When the ordered Sn0.5Ge0.5Te (010) surface (No. 8) (film thickness 4.3 Å) is calculated with SevenNet-l3i5 (machine-learned potential), the surface energy is 0.16 J/m2.

When the (11-20) surface of SnGeSeTe (R3m) (6.3 Å film) is calculated with HSE06 hybrid DFT, the electron affinity is 4.08 eV.

We ran r2SCAN meta-GGA on a zinc-on-aluminum substitution (site 1 of 2) in ScInAl2O6 (No. 146) (1-in-8 replacement) and found that its net spin moment of the cell is 1 μB and its largest spin moment on one atom is 0.117 μB.

We ran DFT-LDA on ScGaAl2N4 (No. 6) and found that its calculated widest gap near the Fermi level is 3.219 eV and its calculated gap between filled and empty levels is 3.219 eV.

We ran GGA-PBE on a neutral strontium-on-bismuth antisite defect in Sr4Bi3 (No. 220) (28-site supercell) and found that its density of states within about 0.4 eV of the Fermi level is 0.147 states/eV per atom.

When the ZrB12 (001) surface (No. 225) (film thickness 3.7 Å) is calculated with r2SCAN meta-GGA, the density of states within about 0.2 eV of the Fermi level is 0.414 states/eV per atom.

We ran MACE-MPA-0 (machine-learned potential) on the PtCuAl2 (100) surface (No. 4) (film thickness 9.5 Å) and found that its surface energy is 1.53 J/m2.

When the YSc2InN4 (100) surface (No. 119) (film thickness 11.6 Å) is calculated with HSEsol, the calculated band gap is 1.93 eV.

When the RuS2 (001) surface (No. 58) (film thickness 19.8 Å) is calculated with PET-OMAD-S (machine-learned potential), the surface energy is 1.60 J/m2.

We ran MACE-MPA-0 (machine-learned potential) on GaB3P4 (No. 215) and found that its Vickers hardness (empirical estimate) is 9.457 GPa, its longitudinal speed of sound in a polycrystal is 7.668 km/s, its transverse speed of sound in a polycrystal is 4.239 km/s and its elastic Debye temperature is 591.1 K.

We ran SevenNet-0 (machine-learned potential) on MgScGaO4 (No. 160) and found that its shear modulus (Hill average) is 60.53 GPa, its Young's modulus (Hill average) is 159.9 GPa, its elastic constant C11 is 233.2 GPa, its elastic constant C12 is 118.5 GPa, its elastic constant C13 is 105.8 GPa and its elastic constant C33 is 217.1 GPa.

We ran WC on the TaNbWC3 (010) surface (No. 44) (film thickness 4.4 Å) and found that its density of states within about 0.2 eV of the Fermi level is 0.496 states/eV per atom.

We ran GGA-PBEsol on a neutral silicon vacancy (site 1 of 3) in Sn2CSi5 (No. 35) (32-site supercell) and found that its mean outward shift of the defect site's first shell of neighbours is -0.312 Å and its largest shift of a host atom is 0.555 Å.

When bulk AgInS2 (chalcopyrite, I-42d) is measured, the band gap is 1.9 eV. When the chalcopyrite AgInS2 (110) surface (No. 122) (film thickness 8.4 Å) is calculated with HSE06@PBE, the calculated smallest direct gap is 2.131 eV.

When the KHS (100) surface (No. 11) (film thickness 8.4 Å) is calculated with PBE+D3 (remark: doubtful: it includes the strain energy of another functional's geometry), the surface energy is 0.34 J/m2.

When a neutral carbon vacancy in Si2GeC (No. 115) (relative to the pure elements, supercell of 32 atoms) is calculated with GGA-PBE (remark: doubtful), the formation energy is 0.51 eV.

When an antimony-on-molybdenum substitution (site 3 of 3) in ordered W0.25Mo0.75S2 (No. 25) (1-in-6 replacement) is calculated with DFT-LDA (remark: doubtful: it includes the strain energy of another functional's geometry), the substitution energy is 5.91 eV.

When Pb2LaNbS3O3 (No. 25) is calculated with GGA-PBE (remark: doubtful), the electron effective mass is 0.66 m_e.

We ran GGA-PBE on ZrSiS (No. 129) (remark: doubtful: it includes the strain energy of another functional's geometry) and found that its formation energy is -1.24 eV/atom.

We ran DFT-LDA on WSi2 (No. 69) and found that its density of states within about 0.4 eV of the Fermi level is 0.139 states/eV per atom.

When the (001) surface of ThSb (Fm-3m) (18.9 Å film) is calculated with r²SCAN+rVV10, the density of states within about 0.2 eV of the Fermi level is 0.738 states/eV per atom.

When the (11-20) surface of Mg2CdZnO4 (R-3m) (4.6 Å film) is calculated with GGA-PBEsol, the mean distance to the nearest neighbour is 2.067 Å, the distance between the film's outermost nuclei is 3.247 Å and the shortest distance between two atoms is 2.001 Å.

When the (0001) surface of In2S3 (R-3c) (11.9 Å film) is calculated with GGA-PBE, the ionization potential is 6.75 eV.

We ran GGA-PBE on TiMo3N2 (Imm2) and found that its volume is 12.0 Å³/atom.